When the gas-phase ligand exchange MoOCl4 + BH3 → MoH(O)Cl3 + BH2Cl is calculated with r2SCAN-D4 on a saddle from the learned potential OrbMol-v2 (remark: not checked against measurements; DFT didn't confirm this saddle), the relative electronic energy of the singlet TS for step 2 of 2 (separated reactants taken as zero) is -57.2 kJ/mol.

We ran HSE06 on r2SCAN geometries on P63mc 4H-SiC with 6.25% Sn occupancy of the C sublattice (3.0×10²¹ cm⁻³) (ordered array of neutral impurities on hexagonal (h) sites, 4 nearest-neighbor Si, pure host's r2SCAN lattice, local symmetry 3m, spin-orbit coupling neglected) (remark: not checked against measurements; another form is close in energy, and other methods may prefer it; the doped cell is a semimetal; the conduction band edge is ill-defined) and found that its change in energy on doping of the lowest level arising from the conduction band edge splitting is -3.240 eV, its fraction of conduction-band-edge spectral weight in the lowest of the split levels is 9 %, its ΔEC on doping, 2nd-lowest sublevel of the split edge is -0.169 eV, its spectral weight of the second-lowest CBM-derived level is 42 %, its dopant-induced energy shift of the third-lowest level arising from conduction-band-edge splitting is 0.465 eV and its spectral weight of the third-lowest level into which the conduction band edge splits is 32 %.

We ran PBEsol on migration of the W interstitial in 4H-silicon carbide [P63mc, hexagonal] (path: the lowest for long-range travel within one plane, charge 0) (remark: a rival form or path lies close; not checked against measurements) and found that its lowest principal value of the migration dipole tensor, P_saddle − ⟨P_ground⟩ with the ground state averaged over its orientations (positive when it dilates the lattice) is -7.4 eV, its middle eigenvalue of ΔP = P_saddle − ⟨P_ground state⟩, with ⟨ ⟩ the average over orientations (positive for lattice expansion) is 3.6 eV and its maximum eigenvalue of the elastic dipole difference P_saddle − ⟨Pgs⟩, with ⟨ ⟩ the average over orientations (positive = expansive) is 27.5 eV.

We ran rev-vdW-DF2 on the surface step RuH2(ads) → RuH(ads) + H(ads) on CsCl-structured RuSi(110) with mixed Ru/Si termination (remark: this method missed its lab check) and found that its activation barrier relative to the adsorbed reactant is 0.51 eV.

We ran PBEsol on P randomly substituted for Ta in tantalum [Im-3m, cubic] (12.0 defects per 100 lattice sites) (remark: the lattice partly rebuilt itself on relaxing) and found that its d_min(P–P) is 2.87 Å, its shortest P–Ta distance is 2.37 Å and its d_min(Ta–Ta) is 2.50 Å.

We ran HISS on N_O in amorphous In-Ga-Zn-O (In:Ga:Zn = 3:2:1) (O position, pre-defect bond distances (Å): 1.91 (Ga), 2.17 (In), 2.21 (In), 2.24 (Zn), EC − EF = 0, ref. ½N2 and ½O2) (remark: a learned potential made the glass; not checked against measurements, and a related check on crystals missed; a single hole may be bound too weakly; one site in one model) and found that its E_form, charge state 0 is 4.79 eV.

We ran r2SCAN+rVV10 on B-doped wurtzite Ga0.75Sc0.25N with B on 16.7% of cation sites (no applied stress, one quasirandom Ga28Sc12B8N48 supercell, single-domain homogeneous reversal by way of the h-BN-type structure) and found that its spontaneous polarisation along c, taken as half the switched charge is 123.3 μC/cm², its average anion displacement relative to the cations is 1.126 Å and its effective anion charge averaged over the switching path is -3.01 e.

We ran RPBE ΔSCF on r2SCAN+rVV10 geometries on a Cl atom (bonded to 3 Mo of the surface) of the adsorbed product of the step HfCl4 → HfCl3* + Cl* on bare Mo(110) (coverage 0.89 per nm²) (remark: its lab check passed, but had no case like this; the product may have lower forms) and found that its Cl 2p3/2 binding energy (referenced to the Fermi level, calibrated to one measured line) is 199.42 eV.

We ran r2SCAN+rVV10 on wurtzite GaN with Y on 33.3% of the cation sites ((0001) film at +1% biaxial strain, one quasi-random Ga32Y16N48 cell, uniform polarization reversal through the layered hexagonal structure) (remark: not checked against measurements) and found that its ΔEsw (switching barrier) is 288.8 meV per formula unit and its reaction energy of polarization switching, E_final − E_initial, without dopant rearrangement is -0.2 meV per formula unit.

We ran PBE0-D3(BJ)//ωB97X-D3(BJ) on the gas-phase ion-pair formation e⁻ + EtPO3H2 → PO(OH)2⁻ + C2H5⁺ + e⁻ (parent molecule: ethylphosphonic acid) (remark: not checked against measurements) and found that its Eth (thermochemical, 0 K) is 9.68 eV.

When a single Rh adatom on bare tetragonal W2N(001), of the β-Mo2N type is calculated with transition-state theory on rev-vdW-DF2 (remark: the same calculation in r2SCAN+rVV10 missed its lab check on barriers; the surface is metastable, as it has a lower form), the k_hop per path along the easiest direction (T = 25 °C) is 6.7e-09 s⁻¹, the k_hop per path along the easiest direction (T = 100 °C) is 7.6e-05 s⁻¹, the k_hop per path along the easiest direction (T = 250 °C) is 3.2 s⁻¹ and the k_hop per path along the easiest direction (T = 400 °C) is 1200 s⁻¹.

We ran r2SCAN on LaMg2Ni [Cmcm, orthorhombic] (r²SCAN geometry, a < c < b setting) and found that its Sharvin conductance per unit area through the (001) plane is 0.356 ×10¹⁵ S/m², its Sharvin conductance per unit area through the (100) plane is 0.490 ×10¹⁵ S/m², its Sharvin conductance per unit area through the (010) plane is 0.251 ×10¹⁵ S/m², its Sharvin conductance per unit area through the (110) plane is 0.464 ×10¹⁵ S/m², its Sharvin conductance per unit area through the (101) plane is 0.468 ×10¹⁵ S/m² and its Sharvin conductance per unit area through the (011) plane is 0.327 ×10¹⁵ S/m².